DFT results

| crystal | symmetry | case | method | surface energy [J/m2] |
|---|---|---|---|---|
| NiS (nickel monosulfide) | Fm$\bar{3}$m | (001) face, 11.6 Å film | PBEsol | 0.5 |
| ZnGa2S4 | I-42m | (101) surface, 14.0 Å film | PBEsol | 0.6 |
| CoIrMn$_2$Ge$_2$(11$\bar{2}$0) surface | P$\bar{6}$m2 | 6.2 Å film | SevenNet-l3i5 (machine-learned potential) | 1.5 |
| MoTi(010) surface | Cmmm | 6.9 Å film | r2SCAN | 2.4 |